Calculated properties

When FrRuCl6 (R-3) is calculated with GGA-PBEsol (remark: not the ground state), the harmonic average of the effective mass of holes over crystal directions is 3.019 m_e, the G$_H$ is 3.89 GPa, the E$_{VRH}$ is 10.30 GPa, the elastic tensor component C$_{11}$ is 15.91 GPa, the elastic tensor component C$_{12}$ is 6.73 GPa and the elastic tensor component C$_{13}$ is 4.49 GPa.
We ran GGA-PBEsol on monoclinic Ag$_2$KRbTe$_4$Zr (P2) and found that its harmonic average of the effective mass of holes over crystal directions is 0.594 m_e, its G$_H$ is 10.29 GPa, its E$_{VRH}$ is 26.76 GPa, its Poisson's ratio (Hill) is 0.300 and its longitudinal wave velocity of the polycrystalline aggregate is 2.615 km s⁻¹.
When trigonal CLa$_2$N$_2$O$_2$ (P$\bar{3}$m1) is calculated with TM (remark: doubtful), the harmonic average of the effective mass of holes over crystal directions is 2.052 m_e.
When Ba2GaSbO6 (Fm-3m) is calculated with HSE06 (remark: doubtful), the harmonic average of the effective mass of holes over crystal directions is 1.009 m_e.
When ZrIrBi (F-43m) is calculated with MN15-L, the harmonic average of the effective mass of holes over crystal directions is 0.240 m_e.
When monoclinic OSe$_5$Zn$_6$ (Pm) is calculated with r²SCAN, the harmonic average of the effective mass of holes over crystal directions is 0.283 m_e.
We ran r²SCAN on tetragonal Al$_6$AsP$_5$ (P$\bar{4}$m2) and found that its harmonic average of the effective mass of holes over crystal directions is 0.386 m_e.
We ran r²SCAN+rVV10+SOC on tetragonal CaCdK$_2$Sb$_2$ (P$\bar{4}$m2) (remark: doubtful) and found that its harmonic average of the effective mass of holes over crystal directions is 0.340 m_e.
We ran rVV10 on monoclinic BrCl$_2$NbO (C2/m) (remark: doubtful) and found that its harmonic average of the effective mass of holes over crystal directions is 3.722 m_e.
We ran GGA-PBEsol on orthorhombic Al$_3$GaInN$_5$ (Imm2) (remark: doubtful) and found that its harmonic average of the effective mass of holes over crystal directions is 0.561 m_e.
When LaGaOSe2 (Pbcm) is calculated with r²SCAN+D3(BJ)-ATM (remark: doubtful), the harmonic average of the effective mass of holes over crystal directions is 0.507 m_e.
When trigonal Ba$_2$PbS$_3$ (P$\bar{3}$m1) is calculated with GGA-PBEsol (remark: doubtful), the harmonic average of the effective mass of holes over crystal directions is 0.813 m_e.